Calculated properties

compound  system  method  remark  Bader charge on the attacked Zr atom [e]  Bader charge on the leaving O atom [e]  QTAIM charge of the molecule's Cl atom [e]  net atomic charge of the transferred H from Bader analysis [e]
amorphous ZrO2  reaction Zr-O + HCl → Zr-Cl + H-O of one molecule with one Zr-O bond, at one 2 Å bond picked for a low transition state, with the attacked Zr bonded to 6 O, and the leaving O to 2 Zr at an angle of 146° to the bond, with the molecule beside it, before it reacts  r2SCAN+rVV10  a learned potential made the glass; other bonds change too  2.63  -1.33  -0.34  0.31